Formula; Symmetry; System; Method; Remark; Work function Φ [eV]
Ti2NiAl3; -; slab cut parallel to the (10-10) plane, about 9 Å thick (on the ordered crystal's own axes); GGA-PBEsol; -; 4.06
Ti3RhZn2(110) surface; No. 99; 4.4 Å film; r²SCAN; -; 4.41
Hf3Zn2(101) surface; No. 123; 12.7 Å film; optPBE-vdW; -; 4.16
silicon monophosphide; -; neutral phosphorus-on-silicon antisite in a sheet, 64-atom cell; DFT-LDA; -; 4.37
Mg6IrPd2(10-10) surface; No. 164; 7.9 Å film; SCAN+rVV10; -; 3.85
NaNiO2; Pmmn; (100) surface, 5.6 Å film; GGA-PBEsol; -; 4.40
SrAg4; I4/mmm; (100) surface, 8.6 Å film; HISS+SOC; -; 3.27
Au5Cu4; -; slab cut parallel to the (001) plane, about 7 Å thick, with Zn for the outermost Au; HSE; -; 4.01
PtAu(10-10) surface; No. 194; 12.1 Å film; HISS; doubtful; 5.58
IrPtNi3Al5(110) surface; No. 99; 4.1 Å film; HSE; -; 4.90
Ni3Te2Se4(110) surface; No. 12; 7.2 Å film; GGA-PBEsol; -; 5.17
ScNbGe; -; (001) film, about 7 Å thick (on the ordered crystal's own axes); HISS+SOC; -; 2.26
Ta4Rh5; -; slab cut parallel to the (100) plane, about 8 Å thick ({110} on the underlying cubic axes), with Co for the outermost Rh; r²SCAN; doubtful: this method may have relaxed the cell to another structure than the given one; 4.14
NbPt2; -; (110) film, about 10 Å thick, with Hf for the outermost Nb; GAM; -; 4.32
YScAgZn(110) surface; No. 216; 7.3 Å film; AM05; -; 2.80
Sc2TiAs3(110) surface; No. 139; 5.3 Å film; r²SCAN; -; 3.96
ZrCoGa; P-62m; (10-10) surface, 19.8 Å film; optPBE-vdW; -; 4.22
MgScIrNi(110) surface; No. 216; 6.6 Å film; vdW-DF3-opt2; -; 4.29
ScAuZnIn(110) surface; No. 216; 11.7 Å film; GGA-PBEsol; -; 4.32
FeCo5(010) surface; No. 65; 5.3 Å film; HSE; -; 4.17
In4AsSb3(010) surface; No. 12; 4.2 Å film; r²SCAN+D3(BJ)-ATM; -; 4.67
TaRuSi(010) surface; No. 11; 3.7 Å film; HSE; -; 4.45
Fe4CoPt3(100) surface; No. 139; 9.4 Å film; HISS; doubtful: the cells may be in different spin or electronic states, so their differences needn't come from the stated change; 4.43
Au5Ag2Al(100) surface; No. 55; 8.4 Å film; r²SCAN; -; 4.62
FePt5; P-62m; (10-10) surface, 12.4 Å film; HSE03; -; 5.15
Pd8SnAs2(100) surface; No. 2; 4.5 Å film; rev-vdW-DF2; -; 4.89
Ti2Co; -; slab cut parallel to the (001) plane, about 10 Å thick ({100} on the underlying cubic axes), with Zr for the outermost Ti; MS-PBEl; -; 3.73
CoAuSn4(11-20) surface; No. 166; 13.4 Å film; r²SCAN; -; 4.44
ScZrN2(11-20) surface; No. 166; 11.2 Å film; DFT-LDA; -; 3.00
HfRhCuZn; F-43m; (110) surface, 10.9 Å film; HSE; -; 4.21
BaIrGa2(10-10) surface; No. 194; 11.1 Å film; HSE; -; 3.08
La4RuIr(100) surface; No. 65; 4.7 Å film; GGA-PBEsol; -; 2.86